At the DD-RSH-CAM level, a zinc substitutional on indium (Zn(In)) in InAl3As4 in P-43m (alloy with an ordered atomic arrangement) shows a distance from the Zn atom to its nearest neighbour, As (charge -1) of 2.48 Å and a displacement of the Zn atom from the lattice site (charge -1) of 0.00 Å.
According to DD-RSH-CAM, a zinc substitutional on aluminum (Zn(Al)) in Ga7AlAs8 in F-43m (alloy with an ordered atomic arrangement) has a distance from the Zn atom to its nearest neighbour, As (charge -1) of 2.45 Å and a displacement of the Zn atom from the lattice site (charge -1) of 0.00 Å.